Computed values

Tl3BiCl6 [Fm-3m, No. 225] was studied in DFT (LDA), where its lowest Γ-point phonon frequency excluding acoustic modes (imaginary reported as negative) equals -80.49 cm-1.

sodium yttrium fluoride (NaYF4) [R-3m, No. 166] (on the lattice of NaScF4) was studied in DFT (PBEsol), where its lowest Γ-point phonon frequency excluding acoustic modes (imaginary reported as negative) equals 121.5 cm-1, its average high-frequency dielectric constant equals 2.319, its polarization-averaged long-wavelength refractive index equals 1.523 and its birefringence n∥ − n⊥ relative to the optic axis equals 0.016.

ordered Mg0.5Zn0.5O [P3m1, No. 156] (+2.4% biaxial strain in the (0001) plane) was studied in DFT (PBE), where its lowest Γ-point phonon frequency excluding acoustic modes (imaginary reported as negative) equals 139.7 cm-1, its average high-frequency dielectric constant equals 3.844 and its polarization-averaged long-wavelength refractive index equals 1.960.

anatase titanium dioxide (+3% biaxial strain in the (001) plane, other dimensions held) was studied in PET-MAD-S 1.6 (machine-learned potential), where its lowest Γ-point phonon frequency excluding acoustic modes (imaginary reported as negative) equals -83.61 cm-1.

YbMg2Bi2 [P-3m1, No. 164] (+1.2% biaxial strain in the (0001) plane) was studied in SevenNet-0 (machine-learned potential), where its lowest Γ-point phonon frequency excluding acoustic modes (imaginary reported as negative) equals 46.72 cm-1.

1T-hafnium diselenide (+0.5% biaxial strain in the (0001) plane) was studied in PET-OMat-S+D3(BJ) (machine-learned potential), where its lowest Γ-point phonon frequency excluding acoustic modes (imaginary reported as negative) equals 88.27 cm-1.

Within DFT (PBEsol), cubic antiperovskite Ca3NP is found to have a lowest Γ-point phonon frequency excluding acoustic modes (imaginary reported as negative) of 104.8 cm-1.

NiSi [Pmmn] (-0.75% uniaxial strain along [100]) was studied in DFT (PBEsol), where its lowest Γ-point phonon frequency excluding acoustic modes (imaginary reported as negative) equals 177.1 cm-1.